DFT results

| Formula | Symmetry | Method | E_form [eV per atom] | expt. |
|---|---|---|---|---|
| gypsum (CaSO4·2H2O) | - | DFT (r2SCAN) | -1.7 | formation enthalpy -483.42 kcal/mol for CaSO4(H2O)2 (selenite, 298 K) |
| WMnLi2O6 | R-3 | DFT (r2SCAN) | -2.2 | - |
| In2CuCsS4 | I-4m2 | DFT (r2SCAN) | -0.9 | - |
| LaRuBr | P-3m1 | r2SCAN+rVV10 | -1.1 | - |